Computed values

| formula | symmetry | theory | modulus of rigidity (G) [GPa] | E [GPa] |
|---|---|---|---|---|
| Sc<sub>2</sub>MgO<sub>4</sub> | #227 | r2SCAN+rVV10 | 80 | 207 |